Calculated properties

Task: estimate the HSE06 (partly with r2SCAN force constants) + T-matrix result for the point defect Fe_i in wurtzite aluminium nitride in P63mc (charge +3, 1 unpaired electron) (remark: not checked against measurements; the defect's scattering is probably a little low; a charged defect's resonance can depend on the cell's size; leaves out scattering by the defect's spin or reorientation).
Answer: lowest resonant phonon-scattering frequency, sharp or broad, from the scattering phase shifts 5.7 THz